Calculated properties

LDA predicts that Mo2SSe2Te (space group Pm) has an incompressibility of 56 GPa.
PET-OMat-S (machine-learned potential) predicts that Ga2In2N3As (space group Cm) has an incompressibility of 88 GPa.
PBEsol gives CaMgGa2Al (space group I-4m2) an incompressibility of 57 GPa.
GFN1-xTB (tight binding) gives Al5P4Sb (space group I-4) an incompressibility of 68 GPa.
PBEsol predicts that BaSrZn2SiAl (space group P3m1) has an incompressibility of 44 GPa.
PBEsol gives In2GaAlP3Sb (space group Cm) an incompressibility of 66 GPa.
PET-OMat-S (machine-learned potential) predicts that NbW2MoSi8 (space group Cmmm) has an incompressibility of 200 GPa.
r²SCAN predicts that MgCd2S3 (space group P-3m1) has an incompressibility of 82 GPa.
rVV10 gives Ta2W2S7Se (space group P3m1) an incompressibility of 56 GPa.
PET-OMAD-S (machine-learned potential) predicts that Mg6IrAg2 (space group P-3m1) has an incompressibility of 59 GPa.
BEEF-vdW gives LiSr2AgSb2 (space group P-6m2) an incompressibility of 35 GPa.
PBEsol gives Sc4AuZn3 (space group P4/mmm) an incompressibility of 92 GPa.
PBEsol gives TiTaV2Ge2 (space group P4mm) an incompressibility of 187 GPa.
PET-OMAD-S (machine-learned potential) gives Sc3ZnIn3Si2 (space group P-62m) an incompressibility of 82 GPa.
PBEsol predicts that TaV3Nb2Ru2 (space group Fmmm) has an incompressibility of 232 GPa.
PBEsol gives Si2Ge3C (space group Imm2) an incompressibility of 100 GPa.
PBEsol gives NaIrS2 (space group P-3m1) an incompressibility of 78 GPa.
HISS gives NbNi (space group P4/nmm) an incompressibility of 223 GPa.
PBEsol predicts that Sr2CaCo3Si6 (space group C2/m) has an incompressibility of 94 GPa.
PBEsol gives fergusonite yttrium niobate (space group C2/c) an incompressibility of 155 GPa.
PET-OMat-S (machine-learned potential) gives HfTiSi (space group Fmmm) an incompressibility of 135 GPa.
PET-OMAD-S (machine-learned potential) gives HfZr3Pt8 (space group Immm) an incompressibility of 193 GPa.
PBEsol gives BaSrAu2Si4P6 (space group Pm) an incompressibility of 43 GPa.
PBEsol predicts that InGa2BAs2P2 (space group Cm) has an incompressibility of 81 GPa.
HISS gives VRh (space group P2/m) an incompressibility of 271 GPa.
PBEsol gives Ta2PdAuAl2 (space group C2/m) an incompressibility of 196 GPa.
PBEsol gives NiGaP (space group F-43m) an incompressibility of 139 GPa.
PET-OMAD-S (machine-learned potential) gives Ga5N4P (space group Imm2) an incompressibility of 148 GPa.
SevenNet-l3i5 (machine-learned potential) gives MgH4O2I2 (space group C2/m) an incompressibility of 17 GPa.
Stillinger-Weber (force field) gives Zn5SSe3Te (space group R3m) an incompressibility of 81 GPa.
HSE12s predicts that EuMn2Bi2 (space group P-3m1) (remark: not the ground state) has an incompressibility of 38 GPa.
PET-OMAD-S (machine-learned potential) predicts that PdAu (space group Pmma) has an incompressibility of 182 GPa.